low-density amorphous InGaZnO₄ (4.75 g/cm³), Ga atom (bonded to 4 O; 3.86 Å from the defect) at an O vacancy (charge 0; the missing O was bonded to 1 In, 1 Ga and 1 Zn; nearest metals In at 1.5 Å, Zn at 1.7 Å, Ga at 2.7 Å, Zn at 2.9 Å and Zn at 3.5 Å) by LAK on r2SCAN geometries (remark: such values missed their lab check; a learned potential made the glass; includes a lasting rearrangement of the glass) → quadrupole coupling C_Q of ⁷¹Ga -17.7 MHz